Computed values

Task: estimate the TASK result for Hf<sub>2</sub>ZrTiSe<sub>8</sub> (I-42m, No. 121) (remark: doubtful).
Answer: mean electron effective mass 1.96 electron masses

Q: What does DFT (PBE) give for CdMnTe<sub>2</sub> (Cm, No. 8) (uniaxial [100] strain of -1.5%)?
A: The mean electron effective mass is 0.16 electron masses.

Task: estimate the DFT (PBEsol) result for BaHf2O6Sr (P4/mmm, no. 123).
Answer: mean electron effective mass 0.46 electron masses

Q: What does DFT (PBE) give for Mg<sub>3</sub>Cd<sub>2</sub>Zn<sub>3</sub>O<sub>8</sub> (P3m1, No. 156) (uniaxial [1-100] strain of -1.5%)?
A: The mean electron effective mass is 0.19 electron masses.

Task: estimate the r2SCAN meta-GGA result for InAlPAs (Pm) (+3% uniaxial strain along [010], other dimensions held).
Answer: mean electron effective mass 0.11 electron masses

Task: estimate the DFT-LDA result for Al<sub>2</sub>AsSb (P-4m2, No. 115).
Answer: mean electron effective mass 0.12 electron masses

Q: What does vdW-DF give for B<sub>2</sub>NP (P-6m2, No. 187)?
A: The mean electron effective mass is 0.16 electron masses.

Task: estimate the DFT (PBEsol) result for GeZrO<sub>4</sub> (P-4m2, No. 115).
Answer: mean electron effective mass 0.26 electron masses

Task: estimate the PBE+D3(BJ) result for WMo<sub>3</sub>S<sub>8</sub> (P-6m2, No. 187).
Answer: mean electron effective mass 0.58 electron masses

Task: estimate the PBE+D4 result for AlInGa4P4As2 (Cm, #8).
Answer: mean electron effective mass 0.10 electron masses

Task: estimate the WC result for SrPbTi<sub>2</sub>O<sub>6</sub> (P4/mmm, No. 123) (remark: doubtful).
Answer: mean electron effective mass 0.61 electron masses

Task: estimate the DFT (PBE) result for ScInN<sub>2</sub> (P-3m1, No. 164).
Answer: mean electron effective mass 0.38 electron masses

Q: What does DFT (PBE) give for Ba3ZnP2S (P4/mmm)?
A: The mean electron effective mass is 0.43 electron masses.

Task: estimate the r2SCAN meta-GGA result for Cd<sub>3</sub>HgS<sub>4</sub> (P3m1, No. 156) (uniaxial [11-20] strain of +1%).
Answer: mean electron effective mass 0.11 electron masses

Q: What does r²SCAN+D3(BJ) give for HfZrSnSe6 (P3m1)?
A: The mean electron effective mass is 0.45 electron masses.

Q: What does DFT (PBE) give for BiPSe<sub>4</sub> (Cm, No. 8) (remark: doubtful: the gap is so narrow that the bands may be inverted)?
A: The mean electron effective mass is 0.30 electron masses.

Task: estimate the r2SCAN meta-GGA result for BaSrTi<sub>2</sub>O<sub>6</sub> (P4/mmm, No. 123) ([110], [001] shear strain component = +4.5%) (remark: doubtful: the result may have an error that comes from the set-up or the analysis).
Answer: mean electron effective mass 0.63 electron masses

Q: What does DFT (PBEsol) give for In<sub>4</sub>SeS<sub>3</sub> (Pm, No. 6)?
A: The mean electron effective mass is 0.23 electron masses.

Task: estimate the GLLB-SC result for BaCaTi<sub>2</sub>O<sub>6</sub> (P4/mmm, No. 123) (biaxially strained by +1.5% in the (001) plane).
Answer: mean electron effective mass 0.76 electron masses

Task: estimate the DFT (PBE) result for AgF2H (R-3m).
Answer: mean electron effective mass 0.58 electron masses

Task: estimate the r2SCAN meta-GGA result for HfCl<sub>4</sub> (P2/c, No. 13) (remark: doubtful).
Answer: mean electron effective mass 3.18 electron masses

Q: What does r²SCAN+D3(BJ) give for Li<sub>4</sub>SiO<sub>4</sub> (Cmcm, No. 63)?
A: The mean electron effective mass is 0.61 electron masses.

Task: estimate the PBE+D4 result for MgCd<sub>2</sub>ZnO<sub>4</sub> (Pm, No. 6).
Answer: mean electron effective mass 0.15 electron masses

Q: What does DFT (PBE) give for K3SbS4 (Cmc21) (+2% biaxial strain in the (001) plane)?
A: The mean electron effective mass is 0.57 electron masses.